Formula	Symmetry	Method	Remark	Result
C$_{12}$H$_{8}$Cl$_{2}$CoN$_{4}$S$_{2}$	P$\bar{1}$	r²SCAN+rVV10	-	elastic constant C$_{11}$ 22.4 GPa; elastic constant C$_{12}$ 13.2 GPa; elastic constant C$_{13}$ 7.7 GPa; elastic constant C$_{22}$ 30.9 GPa; elastic constant C$_{23}$ 8.5 GPa; elastic constant C$_{33}$ 25.4 GPa
CrTa$_{2}$Se$_{4}$	C2/m	r2SCAN	metallic, and in good metals electrons carry most of the heat	Pugh's ratio B/G 1.77; longitudinal speed of sound 4.07 km s⁻¹; transverse wave speed c$_{T}$ 2.31 km s⁻¹; v$_{m}$ 2.57 km s⁻¹; Debye temperature T$_{D}$ 283 K; minimum lattice contribution to the thermal conductivity 0.66 W/(m·K)
Y$_{3}$AgSn$_{3}$	C2/m	r2SCAN	-	Y 4d partial density of states at the Fermi level per eV per Y atom 0.81; Ag 4d partial density of states at the Fermi level per eV per Ag atom 0.060; Sn 5s partial density of states at the Fermi level per eV per Sn atom 0.014; Sn 5p partial density of states at the Fermi level per eV per Sn atom 0.21
KTl$_{3}$Sb$_{2}$Se$_{6}$	C2/m	r²SCAN+rVV10	-	K 3p orbital occupancy per atom 6.0; band center ε_3p − E$_{VBM}$ of occupied K states -14.12 eV; Tl 6s orbital occupancy per atom 1.7; band center ε_6s − E$_{VBM}$ of occupied Tl states -5.38 eV; Tl 6p orbital occupancy per atom 1.2; Sb 5s orbital occupancy per atom 1.9
Rb$_{2}$CdU$_{2}$Se$_{6}$	C2/m	r²SCAN+rVV10	-	cell volume per atom 32.5 Å^3/atom
(XeF$_{2}$)(IF$_{5}$)	I4/m	r²SCAN+rVV10	-	average volume of xenon atoms by Bader partitioning 32.1 Å^3; average volume of iodine atoms by Bader partitioning 12.6 Å^3; average volume of fluorine atoms by Bader partitioning 14.7 Å^3
C$_{10}$H$_{11}$Cl$_{2}$N$_{3}$Pd	P$\bar{1}$	HSE06	-	computed E$_{gap}$ 4.15 eV
Mg$_{5}$PtAu$_{4}$	P4/mmm	r2SCAN	-	lightness in the CIE L*a*b* color space 94; color coordinate a* 0.00; b* (CIELAB color) 2; C*$_{ab}$ 2
CrB-type ThRh	-	r2SCAN	-	Th 6d partial density of states at the Fermi level per eV per Th atom 0.59; Th 5f partial density of states at the Fermi level per eV per Th atom 0.17; Rh 4d partial density of states at the Fermi level per eV per Rh atom 0.15
Y$_{2}$MnCoSi$_{2}$C	Cm	r2SCAN	metallic, and in good metals electrons carry most of the heat	Pugh's ratio B/G 1.41; longitudinal speed of sound 6.37 km s⁻¹; transverse wave speed c$_{T}$ 3.84 km s⁻¹; v$_{m}$ 4.25 km s⁻¹; Debye temperature T$_{D}$ 505 K; minimum lattice contribution to the thermal conductivity 1.2 W/(m·K)
Sr$_{3}$Sn$_{2}$As$_{4}$	P2$_{1}$/c	r²SCAN+rVV10	-	pressure coefficient of the band gap dE_g/dP -38.0 meV/GPa; computed slope of E$_{g}$ versus the natural logarithm of volume 1.68 eV; computed direct band gap deformation potential ∂E$_{g}$,dir/∂ln V 1.76 eV; bulk modulus (K) 44.4 GPa
Rb3Sr2SbO6	C2/m	r²SCAN + spin-orbit coupling	-	VB spin splitting 0.00 meV; linear spin-splitting coefficient for holes 0.00 eV Å; energy separation of the spin-split conduction bands 0.00 meV; SOC-induced spin-splitting parameter α (conduction band) 0.00 eV Å
Li4MnBr6F	F-43m	r²SCAN+U+rVV10	-	interband ε$_{2}$ at 3 eV 0.82; interband ε$_{2}$ at 5 eV 1.2
Na3AuCl6	P21/c	r²SCAN+rVV10	-	formation energy per atom -1.46 eV/atom
ZrCd	P4/nmm	r2SCAN	-	volume-specific absorption cross-section σ$_{abs}$/V of a small sphere in H₂O (400–700 nm) 14 μm²/μm³; volume-specific absorption cross-section σ$_{abs}$/V of a small sphere in H₂O (700–1350 nm) 5.1 μm²/μm³
Ba2CdUS5	Cmc21	r²SCAN+rVV10	-	average electron effective mass 8.60 m₀
Pd$_{5}$Ag$_{2}$Te	I4mm	r2SCAN	-	formation energy per atom -0.14 eV/atom
GdScO$_{3}$	R$\bar{3}$	r2SCAN	-	computed direct band gap deformation potential ∂E$_{g}$,dir/∂ln V -2.40 eV; d ln μ/d ln V of the magnetic moment μ 0.02; bulk modulus (K) 156 GPa
Ca$_{2}$Ir$_{5}$SnSi$_{2}$	P4/mbm	r2SCAN	-	density of states at the Fermi energy 0.24 per eV per atom
Ca$_{3}$In$_{2}$Ge$_{3}$	Cmcm	r2SCAN	-	Ge 4p orbital occupancy per atom 3.4; normalized first moment of the occupied Ge 4p projected density of states about E$_{F}$ -2.51 eV
Zr$_{2}$IrPt$_{3}$Si$_{4}$	P$\bar{4}$m2	r2SCAN	-	cell volume per atom 16.0 Å^3/atom
La4NiAg3	P4/mmm	r2SCAN	-	wavelength at the reflectance minimum 580 nm; reflectivity at the dip 50 %
Sr$_{2}$NiPd$_{3}$As$_{4}$	P$\bar{4}$m2	r2SCAN	-	mean Bader charge on strontium atoms 1.43 e; mean Bader charge on nickel atoms 0.02 e; mean Bader charge on palladium atoms -0.42 e; mean Bader charge on arsenic atoms -0.40 e
V$_{2}$MoMn$_{3}$	P4/mmm	r2SCAN	-	d ln μ/d ln V of the magnetic moment μ 2.29; bulk modulus (K) 100 GPa
Sr$_{3}$LaCo$_{2}$O$_{8}$	Cm	r²SCAN+U	-	ρ$_{calc}$ 5.92 g/cm³
Ca3Ta2O8	I41/a	r2SCAN	-	average volume of calcium atoms by Bader partitioning 11.9 Å^3; average volume of tantalum atoms by Bader partitioning 9.4 Å^3; average volume of oxygen atoms by Bader partitioning 14.5 Å^3
Rb2Ca(SeO3)2	R-3m	r2SCAN	-	formation energy per atom -1.81 eV/atom
La$_{4}$Ni$_{3}$Pb$_{4}$	R3	r2SCAN	-	Pb 6s orbital occupancy per atom 1.5; normalized first moment of the occupied Pb 6s projected density of states about E$_{F}$ -8.93 eV; Pb 6p orbital occupancy per atom 2.7; normalized first moment of the occupied Pb 6p projected density of states about E$_{F}$ -2.47 eV
K3TlCo2F9	P-3m1	r²SCAN+U	-	average electron effective mass 0.80 m₀
LiTlCa$_{2}$Cl$_{6}$	R3	r²SCAN+rVV10	-	E(VB) − E(VB−1) 0.78 eV
Ca5MgZn	P4/mmm	r2SCAN	-	formation energy per atom -0.04 eV/atom
Y$_{2}$IrGa$_{3}$	P6$_{3}$/mmc	r2SCAN	-	total spin moment M$_{spin}$ with spin–orbit coupling (SOC) 0.22 μB per formula unit